First-principles data

The (10-10) surface of Y2RuIn3 (P63/mmc) (5.0 Å film) was studied in PBEsol+DMFT, where its largest long-lived d-shell local moment in the paramagnetic state equals 0.115 Bohr magnetons, its maximum equal-time d-shell moment equals 1.527 Bohr magnetons and its ratio of the quasiparticle effective mass to the band mass equals 1.049.

Within PBEsol+DMFT, Mn₂Fe₄CoNi₅ (No. 25) is found to have a largest long-lived d-shell local moment in the paramagnetic state of 2.627 Bohr magnetons and a maximum equal-time d-shell moment of 3.061 Bohr magnetons.

RuZn₃ (No. 139) was studied in PBEsol+DMFT, where its largest long-lived d-shell local moment in the paramagnetic state equals 0.201 Bohr magnetons, its maximum equal-time d-shell moment equals 1.322 Bohr magnetons and its ratio of the quasiparticle effective mass to the band mass equals 1.238.

Within PBEsol+DMFT, a sheet of FeMoO4Cl (P4/nmm) (2 layers) (remark: not the ground state) is found to have a largest long-lived d-shell local moment in the paramagnetic state of 4.645 Bohr magnetons and a maximum equal-time d-shell moment of 4.681 Bohr magnetons.

Within PBEsol+DMFT, Hf₂Rh₂In (No. 127) is found to have a largest long-lived d-shell local moment in the paramagnetic state of 0.022 Bohr magnetons, a maximum equal-time d-shell moment of 1.209 Bohr magnetons and a ratio of the quasiparticle effective mass to the band mass of 1.036.

Ba₂Ru₃O₁₀ (No. 12) was studied in PBEsol+DMFT, where its largest long-lived d-shell local moment in the paramagnetic state equals 0.543 Bohr magnetons, its maximum equal-time d-shell moment equals 1.741 Bohr magnetons and its ratio of the quasiparticle effective mass to the band mass equals 1.501.

Within PBEsol+DMFT, the (110) surface of MnRuIrGe (F-43m) (8.5 Å film) is found to have a largest long-lived d-shell local moment in the paramagnetic state of 3.942 Bohr magnetons and a maximum equal-time d-shell moment of 4.043 Bohr magnetons.

Within PBEsol+DMFT, a neutral N-on-C antisite in Ti₃CrCN₃ (No. 160) (32-atom host supercell) is found to have a largest long-lived d-shell local moment in the paramagnetic state of 1.990 Bohr magnetons and a maximum equal-time d-shell moment of 2.491 Bohr magnetons.

A (0001) slab of Mn₂Fe₄Ni (No. 166) (film 13.9 angstroms in thickness) was studied in PBEsol+DMFT, where its largest long-lived d-shell local moment in the paramagnetic state equals 1.530 Bohr magnetons, its maximum equal-time d-shell moment equals 2.283 Bohr magnetons and its ratio of the quasiparticle effective mass to the band mass equals 2.477.

Within PBEsol+DMFT, B20 nickel monosilicide (No. 198) is found to have a largest long-lived d-shell local moment in the paramagnetic state of 0.042 Bohr magnetons, a maximum equal-time d-shell moment of 0.963 Bohr magnetons and a ratio of the quasiparticle effective mass to the band mass of 1.115.

Within PBEsol+DMFT, BaNi₂Sn₂O₇ (No. 139) (remark: not the ground state) is found to have a largest long-lived d-shell local moment in the paramagnetic state of 1.886 Bohr magnetons and a maximum equal-time d-shell moment of 1.916 Bohr magnetons.

Within PBEsol+DMFT, an Au-on-Pt substitution (next to 8 Co and 4 Pt) in Co₄Pt₅ (No. 139) (1-in-15 replacement) is found to have a largest long-lived d-shell local moment in the paramagnetic state of 1.443 Bohr magnetons and a maximum equal-time d-shell moment of 1.861 Bohr magnetons.